{"formula": "cubic KPt2", "sg": "Fd-3m, #227", "xc": "DFT-r2SCAN", "ρ [g/cm³]": 12.26, "cohesive energy (E_coh) [eV per atom]": 4.34, "DOS at the Fermi level [per eV per atom]": 0.365}
{"formula": "trigonal Hf2CI2(0001) slab", "sg": "P-3c1, #165", "xc": "r2SCAN+rVV10", "work function φ [eV]": 3.45}
{"formula": "trigonal Mg3Ge2O5(OH)4", "sg": "P31m, #157", "xc": "r2SCAN+rVV10", "total magnetic moment per atom [μB/atom]": 0.00}
{"formula": "cubic Hf2ReRh(331) slab", "sg": "Fm-3m, #225", "xc": "DFT-r2SCAN", "work function φ [eV]": 4.10}
{"formula": "Zn2InAl3Se8", "sg": "P-4", "xc": "r2SCAN+rVV10", "heat of formation [eV per atom]": -0.91}
{"formula": "monoclinic NaAg2Mg2Ga3S8(010) slab", "sg": "Pc, #7", "xc": "DFT-r2SCAN", "E_surf [J/m2]": 0.46}
{"formula": "SrPd2Bi2", "sg": "P4/nmm", "case": "(201) surface", "xc": "DFT-r2SCAN", "E_surf [J/m2]": 0.68}
{"formula": "CsCl-type TiCo", "xc": "DFT-r2SCAN", "average volume per atom [Å³ per atom]": 13.3}
{"formula": "monoclinic Ga8O11F2", "sg": "C2/m, #12", "xc": "DFT-HSE06", "calculated band gap [eV]": 4.15}
{"formula": "monoclinic Cs12(HF)(SH)6(SeH)4Te", "sg": "Pm, #6", "xc": "r2SCAN+rVV10", "average volume per atom [Å³ per atom]": 27.4}
{"formula": "tetragonal TiNbS", "sg": "P4/nmm, #129", "xc": "DFT-r2SCAN", "total magnetic moment per atom [μB/atom]": 0.00}
{"formula": "orthorhombic TaSn2", "sg": "Fddd, #70", "xc": "DFT-r2SCAN", "bulk modulus [GPa]": 112}
{"formula": "Hf3O5F2", "sg": "P-1", "xc": "DFT-HSE06", "calculated direct band gap [eV]": 6.52}
{"formula": "paracelsian-type SrGa2Si2O8", "xc": "DFT-r2SCAN", "bulk modulus [GPa]": 77}
{"formula": "Ba2Ca3Si2N6", "sg": "C2/m", "case": "(11-2) surface", "xc": "DFT-r2SCAN", "E_surf [J/m2]": 0.80}
{"formula": "Ca2Co3O8", "sg": "P2/c", "xc": "r2SCAN+U", "shear modulus of elasticity [GPa]": 62, "Young's modulus [GPa]": 162}